DFT results

GGA-PBEsol gives in-plane migration of the substitutional Sn plus Ni-site vacancy pair along the Σ3 (111)[1-10] symmetric tilt boundary of NiAl with the CsCl structure (remark: not checked against measurements) a point-defect segregation energy from bulk NiAl (negative if exothermic) of -2.04 eV.